Calculated properties

We ran PBEsol on the band of the rock of CH3 bonded to Si (mixed with the antisymmetric Si-C stretch of CH3 bonded to Si; the 3rd highest in wavenumber of 3 such; one mode per cell) at the reacting site after the step O-H* + HfCl4 → O-HfCl3* + HCl on alpha-cristobalite SiO2(101) with mixed OSiMe3/OH termination (2.4 and 2.4 groups/nm², respectively) (1.6 nm² cell) (remark: not checked against measurements; one of several forms of this termination; the product may have lower forms) and found that its infrared intensity (per cell, field normal to the surface) is 0.0 km/mol.